Simulation summary

cubic F6FeLa(001) surface (space group Fm-3m), t_film = 8.5 Å by EV93 => magnetization M 0.62 μB/atom
Ti4Nb3Pt2 (space group P-3m1), neutral Nb vacancy (14-fold site), 36-atom cell by r2SCAN meta-GGA => average nearest-neighbor outward relaxation at the defect site -0.043 Å, largest displacement of a host atom 0.176 Å
tetragonal CaLa9Y2 (space group P4/mmm), neutral Y self-interstitial, 24-atom supercell, referenced to the pure elements by r2SCAN+SOC (remark: doubtful: it includes the strain energy of another functional's geometry) => energy of formation 1.01 eV
Zr3NbN3 (space group Cmcm) by DFT (PBEsol) => Debye temperature from elastic wave velocities 544.4 K
tetragonal Ge2Pt7V (space group I4/mmm), Hf replacing vanadium, 1/5 substitution by SevenNet-l3i5 (machine-learned potential) => energy of substitution -2.32 eV
hexagonal Mn2Te3(10-11) surface (space group P63/mcm), t_film = 8.1 Å by DFT (PBEsol) => specific surface energy 0.49 J/m2
monoclinic K2Se4SnZr (space group P2/m), In replacing Zr, 1/4 substitution by HSE06 hybrid DFT (remark: doubtful) => energy of substitution 3.08 eV
orthorhombic AlPtSc(001) surface (space group Pnma), t_film = 11.3 Å by r2SCAN+SOC => electronic DOS in a window of about ±0.2 eV centered on the Fermi energy 0.567 states/eV per atom
trigonal Se5TaTe3W3 (space group P3m1), neutral vacancy on the Te sublattice (site 1 of 3), 48-atom supercell, referenced to the pure elements by rev-vdW-DF2 (remark: doubtful: it includes the strain energy of another functional's geometry) => energy of formation 2.49 eV
tetragonal Cr2V3 (space group I4/mmm) by HSE06 hybrid DFT => electronic DOS in a window of about ±0.2 eV centered on the Fermi energy 0.917 states/eV per atom
tetragonal Cu4Mo(110) surface (space group I4/mmm), t_film = 3.6 Å by DFT (PBEsol) => specific surface energy 2.01 J/m2
tetragonal AgBa2CuO4 (space group P4/mmm) by SevenNet-0 (machine-learned potential) => ΔHf -1.57 eV atom⁻¹